First-principles data

| Crystal | Space group | Case | Theory | Result | experimental value |
|---|---|---|---|---|---|
| ordered Ga<sub>0.25</sub>Al<sub>0.75</sub>As | Amm2 | - | r2SCAN | formation energy per atom -0.59 eV atom⁻¹ | - |
| SiO2 | P21 | - | HSE06@PBE | calculated band-gap energy 7.42 eV | SiO2 (amorphous, fused silica): band gap = 9.0 eV (298 K) |
| Pd2In2Bi | P3m1 | Pb substituting for In (site 4 of 4), 25% Pb | r2SCAN | unit-cell parameter a 4.706 Å; lattice parameter c 11.71 Å; average nearest-neighbor distance at the 6-coordinate dopant site 2.881 Å; change in cell volume per atom 2.698 % | - |
| platinum sulfide PtS<sub>2</sub> | P-3m1 | ultrathin sheet, 3 ML | LDA | valence band maximum below the vacuum level 5.49 eV | - |
| Ti<sub>2</sub>CN | P-3m1 | neutral carbon vacancy (site 2 of 2), vs. pure elements, 48 atoms/cell | PBEsol | defect formation enthalpy ΔH<sub>f</sub> 1.07 eV | - |
| Pb<sub>3</sub>S<sub>2</sub>Se | P-3m1 | neutral sulfur vacancy, 24-site supercell | PBEsol | mean outward NN displacement Δr around the defect -0.052 Å; greatest distance moved by any host atom 0.106 Å | - |
| SiGe | Pmna | (100) surface, 6.0 Å film, hydrogen-capped | HSE06@PBE | valence band maximum below the vacuum level 5.11 eV | - |
| delafossite CoPtO<sub>2</sub> | - | (11-20) face, film 8.4 angstroms in thickness | r2SCAN | work function 4.70 eV | - |
| ordered W<sub>0.25</sub>Mo<sub>0.75</sub>S<sub>2</sub> | Pmm2 | neutral molybdenum vacancy (site 3 of 3), vs. pure elements, 24 atoms/cell | MACE-MPA-0+D3(BJ) (machine-learned potential) | defect formation enthalpy ΔH<sub>f</sub> 5.17 eV | - |
| rutile GeO2 | P42/mnm | (001) surface, 7.3 Å film | PBEsol | conduction band minimum below the vacuum level 6.67 eV | - |
| cesium rubidium selenide CsRbSe<sub>3</sub> | Cmc2<sub>1</sub> | - | PBEsol | Cs–neighbour distance averaged over the 7 closest atoms 3.582 Å | - |
| tantalum vanadium oxide TaVO<sub>5</sub> | P2<sub>1</sub>/m | (010) face, film 9.3 angstroms in thickness | r2SCANh | valence band maximum below the vacuum level 7.20 eV | - |
| niobium sulfide NbS<sub>2</sub> | P4<sub>2</sub>/mnm | (100) face, film 9.0 angstroms in thickness | PBEsol | work function 5.47 eV | - |
| MgTa2O6 | Pmn21 | neutral Mg interstitial, 36-atom cell, from the pure elements | PBEsol | defect formation enthalpy ΔH<sub>f</sub> -0.61 eV | - |
| BCT-ZnO | - | neutral zinc vacancy, 32-site supercell | LDA | mean outward NN displacement Δr around the defect 0.213 Å; greatest distance moved by any host atom 0.301 Å | - |
| LaCN2Cl | P21/m | (010) surface, 6.0 Å film | PBEsol | E<sub>surf</sub> 0.68 J m-2 | - |